First-principles data

Within r2SCAN, Mn solute at the CSL-matched Ir(111)‖Ti(0001) interface (most stable site, solute coverage 1 per 1.02 nm², surface-cell ratio 16:13, rotation angle 13.9°, Ti strain 2.7% and 2.7%) (remark: an idealized interface, with no sites tried inside the Ti; the interface's composition is only metastable; a lower structure may exist) is found to have a shortest Mn-Ir distance from the solute of 2.66 Å, a Bader charge of the Mn solute of 0.99 e, a Hirshfeld magnetic moment of the Mn solute of 3.45 μB and a Voronoi volume of the Mn solute of 14.0 Å³.